Computed values

With DFT (r2SCAN), we obtain for the (100) surface of Ir3Rh in I4/mmm (9.5 Å film) a workfunction of 5.51 eV. Calculations on the (10-10) surface of Zr6GeSb2 in P-62m (13.0 Å film) with DFT-PBEsol yield a workfunction of 3.80 eV.